crystal, symmetry, case, lab value, functional, remark, result
Ta3W3C2N4, P3m1, "neutral V_N (site 1 of 4), 48-site supercell, all Δμ = 0 relative to the elemental phases", -, HSE06, doubtful: it includes the strain energy of another functional's geometry, ΔEf 3.99 eV
(100) Sc2PdSi2 surface, P4/mbm, film thickness 6.3 Å, -, PBEsol, -, E_surf 1.84 J/m2
Ba2Pt4Ga3Sn, P-4m2, "neutral Pt vacancy (site 1 of 3), 30-atom cell, from the pure elements", -, PET-MAD-S 1.6 (machine-learned potential), -, ΔEf 1.14 eV
NiCuAl, Cmcm, -, -, LDA, -, electronic DOS in a window of about ±0.2 eV centered on the Fermi energy 0.305 states/eV per atom
(10-10) Fe6Ge2P surface, P-62m, film thickness 5.5 Å, -, r2SCAN, -, electronic DOS in a window of about ±0.2 eV centered on the Fermi energy 0.626 states/eV per atom; spin polarization near EF -31.88 %; largest on-site spin moment 2.957 μB
LaCuAlSi2, I-4m2, "neutral La_Al, 25-site supercell, all Δμ = 0 relative to the elemental phases", -, PET-OMat-S (machine-learned potential), -, ΔEf 1.66 eV
Ag7PdAl, Imm2, -, -, PBEsol, -, volume per atom 16.2 A^3/atom
chalcopyrite copper gallium sulfide, -, "Te_S, sublattice concentration 1/16", -, LDA, doubtful: it includes the strain energy of another functional's geometry, substitution energy E_sub 1.47 eV
FeNbGe2, P4/nmm, -, -, r2SCAN+rVV10, -, electronic DOS in a window of about ±0.4 eV centered on the Fermi energy 0.372 states/eV per atom; spin polarization near EF -33.92 %; largest on-site spin moment 2.875 μB
Hf6CN, P-31c, -, -, HSE03, -, electronic DOS in a window of about ±0.4 eV centered on the Fermi energy 0.578 states/eV per atom
Mg3Ir3ZnGa2, P-62m, "Pt_Ir, sublattice concentration 1/9", -, r2SCAN, -, electronic DOS in a window of about ±0.4 eV centered on the Fermi energy 0.281 states/eV per atom
PbO, P63mc, "sheet, 4 layers", "bulk PbO (tetragonal, P4/nmm): band gap 1.9 eV (indirect)", r2SCAN, -, theoretical band gap 1.91 eV
Sr4SbTe2Cl, I4/mmm, -, -, HSE06, -, volume per atom 36.4 A^3/atom
(110) Ba8ZnGa2 surface, C2/m, film thickness 11.0 Å, -, HSE06, doubtful: it includes the strain energy of another functional's geometry, E_surf 0.40 J/m2
ZrTa2C, Cmmm, -, -, SevenNet-l3i5 (machine-learned potential), without LO-TO splitting, highest Γ-point phonon frequency 654 cm-1
Sc2CuGa3, P3m1, -, -, PET-OMAD-S (machine-learned potential), -, bulk modulus 88 GPa